According to DFT (r2SCAN), Mg solute atom in the Σ7 (321)/[1̄11] symmetric tilt GB in face-centred cubic Cu (substituting for Cu 1.8 Å from the boundary plane, one solute atom per 0.96 nm²) (remark: this method missed its lab check) has a solute segregation energy, referenced to a substitutional site in bulk Cu (negative values favour segregation) of -0.34 eV.

At the RPBE level, Zr at the coincidence interface of Cu(111) with bcc Ta(110) (one solute atom per 0.78 nm², matched at 14:10 surface cells, rotated by 10.2°, Ta strained by 3.1% and -2.7%) (remark: not checked against measurements; an idealized interface, with no sites tried inside the Ta) shows a minimum segregation energy over all sites, relative to a substitutional site in bulk Cu (negative if bound) of -0.48 eV.